1. chromium substituting for aluminum at the 180-degree domain wall on (21-30) in wurtzite AlN, array of kinks spaced 2.5 cells apart on an IDB*, wall moves as the kinks move, defect of charge 0, wall area 82 Å²/defect: r2SCAN+rVV10 smallest Cr bond length, most stable domain-wall configuration 1.95 Å, Bader charge of Cr at its most stable site at the domain wall 1.58 e, magnetic moment of Cr (at its best place at the wall) 2.62 μB, d_min(Cr) in the preferred domain 1.95 Å, QB(Cr), lower-energy domain 1.59 e, magnetic moment of Cr (in its preferred domain) 2.60 μB